DFT results

We ran DFT-r2SCAN on Ag on the Au site (Ag_{Au}) (site 1 of 2) in intermetallic VAu₃ in I4/mmm, no. 139 (1 out of 24) and found that its lattice constant a is 4.130 Å, its lattice constant c is 7.918 Å, its mean distance from the doped site to its 12 nearest neighbours is 2.877 Å and its change in volume per atom is 0.005 %. We ran DFT-HSE06 on HfZrSn2S8 in I-4m2 and found that its lattice constant a is 8.383 Å, its lattice constant c is 8.041 Å, its density is 4.488 g/cm³, its mean distance to the nearest neighbour is 2.424 Å and its shortest distance between two atoms is 2.382 Å. We ran DFT-r2SCAN on Nb substituting for Bi in Bi2Si3O9 in P63/m (1 in 4) and found that its lattice constant a is 6.723 Å, its lattice constant c is 9.542 Å, its mean distance from the doped site to its 3 nearest neighbours is 2.030 Å and its change in volume per atom is -3.021 %. When Zn substituting for Cu in CuAsO4 in I-4 (1 in 4) is calculated with DFT-r2SCAN, the lattice constant a is 5.603 Å, the lattice constant c is 5.070 Å, the mean distance from the doped site to its 4 nearest neighbours is 1.899 Å and the change in volume per atom is 4.078 %. We ran DFT-r2SCAN on Na on the Nb site (Na_{Nb}) in niobium nitride Nb₄N₅ in I4/m, no. 87 (6.25% Na doping) and found that its lattice constant a is 6.910 Å, its lattice constant c is 4.279 Å, its mean distance from the doped site to its 6 nearest neighbours is 2.259 Å and its change in volume per atom is 0.862 %. When Ti on the Ta site (Ti_{Ta}) in potassium tantalum bismuth oxide K₄Ta₃BiO₁₂ in Im-3m, no. 229 (1 out of 6) is calculated with DFT-r2SCAN, the lattice constant a is 8.047 Å, the mean distance from the doped site to its 6 nearest neighbours is 1.996 Å and the change in volume per atom is -0.341 %. We ran DFT-r2SCAN on ordered Ga₀.₅Al₀.₅P₀.₅Sb₀.₅ in P-4m2, no. 115 and found that its lattice constant a is 4.104 Å and its lattice constant c is 11.63 Å. When Cd on the Au site (Cd_{Au}) (14-fold site) in magnesium gold arsenide Mg₄Au₃As in R-3m, no. 166 (1 out of 12) is calculated with DFT-r2SCAN, the lattice constant a is 4.635 Å, the mean distance from the doped site to its 14 nearest neighbours is 3.094 Å and the change in volume per atom is 1.548 %. We ran DFT-r2SCAN on Ag on the Mg site (Ag_{Mg}) in strontium magnesium copper silicide SrMgCu₂Si₂ in P-3m1, no. 164 (1 out of 4) and found that its lattice constant a is 4.153 Å, its lattice constant c is 7.319 Å, its mean distance from the doped site to its 12 nearest neighbours is 2.756 Å and its change in volume per atom is -0.092 %. We ran DFT-r2SCAN on intermetallic LaPd₄Zn₈ in C2/m, no. 12 and found that its lattice constant a is 10.31 Å, its lattice constant b is 8.795 Å and its lattice constant c is 5.419 Å. We ran DFT-r2SCAN on Ge substituting for Mo in MgMoN2 in P63/mmc (5.56% Ge) and found that its lattice constant a is 2.916 Å, its lattice constant c is 10.50 Å, its mean distance from the doped site to its 6 nearest neighbours is 2.100 Å and its change in volume per atom is 0.205 %. When Zr on the Ti site (Zr_{Ti}) (next to 8 Mn) in intermetallic Ti₄Mn₃Fe in P4/mmm, no. 123 (1 out of 16) is calculated with DFT-r2SCAN (remark: doubtful), the lattice constant a is 3.031 Å, the lattice constant c is 12.14 Å, the mean distance from the doped site to its 8 nearest neighbours is 2.700 Å and the change in volume per atom is 2.861 %. We ran DFT-r2SCAN on W substituting for Ta in K3ScTa2O9 in P-3m1 (25% W) and found that its lattice constant a is 5.707 Å, its lattice constant c is 7.010 Å, its mean distance from the doped site to its 6 nearest neighbours is 1.930 Å and its change in volume per atom is -1.212 %. When the yttrium manganese arsenide Y₆MnAs₂ in P31m, no. 157 is calculated with DFT-PBEsol, the lattice constant a is 7.793 Å and the lattice constant c is 4.105 Å. When Ti₅C₄N in R-3m, no. 166 is calculated with DFT-r2SCAN, the lattice constant a is 3.048 Å and the lattice constant c is 37.29 Å. We ran DFT-r2SCAN on H on the O site (H_{O}) (1-fold site) in bismuth metasilicate in Cmc2₁, no. 36 (1 out of 20) and found that its lattice constant a is 15.07 Å, its lattice constant b is 5.586 Å, its lattice constant c is 5.390 Å, its mean distance from the doped site to its nearest neighbour is 1.499 Å and its change in volume per atom is 1.563 %.